First-principles data

We ran DFT (PBE) on As2 Ga1 In1 (space group P4/mmm) and found that its energy of formation is 0.12 eV per atom. We ran DFT (PBE) on As1 Cl1 Cu1 La1 (space group R3m) and found that its energy of formation is -0.89 eV per atom. When TiGe2 (titanium digermanide) (space group I4/mmm) is calculated with DFT (PBE), the energy of formation is -0.26 eV per atom. We ran rev-vdW-DF2 on S1 Sn1 Te1 (space group P-6m2) (remark: doubtful: it includes the strain energy of another functional's geometry) and found that its energy of formation is -0.01 eV per atom. When Co1 Ir1 Ru1 Ta1 (space group Pmmm) is calculated with DFT (PBEsol), the energy of formation is -0.39 eV per atom. When Mo1 S1 Se3 Ta1 (space group P3m1) is calculated with r²SCAN+rVV10 (remark: doubtful: it includes the strain energy of another functional's geometry), the energy of formation is -0.87 eV per atom. When O7 Si2 Sn1 Zn1 (space group C2) is calculated with MACE-MPA-0 (machine-learned potential), the energy of formation is -2.37 eV per atom. When Mg1 O7 Zn6 (space group C2/m) is calculated with r2SCAN meta-GGA (remark: doubtful: it includes the strain energy of another functional's geometry), the energy of formation is -1.77 eV per atom.